Calculated properties

Ni7FeCo6 [P4/mmm] by GGA-PBE => electronic density of states near the Fermi level (within about 0.4 eV) 1.471 states/eV per atom, spin polarisation near the Fermi level -76.26 %, maximum local spin moment 2.782 μ_B
Ti2Zr2HfN5 [R-3m], -2.4% biaxial strain in the (0001) plane by GGA-PBEsol => average volume per atom 10.4 Å3/atom
Nb3HfSi4 [Pmmm] by GGA-PBEsol => crystallographic density Dx 7.488 g/cm3, mean nearest-neighbour distance 2.601 Å, a 3.594 Å, length of lattice vector b 4.640 Å, lattice parameter c 7.574 Å, mean Nb-site bond distance (CN = 12) 2.842 Å
ZrC2O6 [C222] by PW91 => computed minimum vertical band gap 2.960 eV
Sn3Mg2O5 [Imm2] by SevenNet-0 (machine-learned potential) => lowest optical phonon frequency at Γ (imaginary shown as negative) -38.58 cm⁻¹
ZrNbSr2O6 [P4/mmm] by GGA-PBE => K0 162 GPa
Zr4GeAs7 [Pm] by GGA-PBEsol => average volume per atom 18.6 Å3/atom
Hg4Se3S [P-43m], -2.4% biaxial strain in the (001) plane by Stillinger-Weber (force field) => energy difference ΔE with respect to the unstrained lattice 6.775 meV atom⁻¹, average in-plane normal stress (+ tensile, − compressive) -1.673 GPa
TiVSi2 [Pmmm], on the lattice of ZrTiSi2 by LAK => electronic density of states near the Fermi level (within about 0.2 eV) 0.727 states/eV per atom
CdPbSSe [R3m] by LAK => computed band gap Eg 1.38 eV
MnVSr3O8 [R3m], +3% biaxial strain in the (0001) plane, other dimensions held by GGA-PBEsol => mean nearest-neighbour distance 1.884 Å, shortest center-to-vertex distance in the V coordination polyhedron 1.693 Å, longest V bond length in the first coordination shell 1.727 Å
NbHfC2 [Fd-3m] by r²SCAN => electronic density of states near the Fermi level (within about 0.4 eV) 0.288 states/eV per atom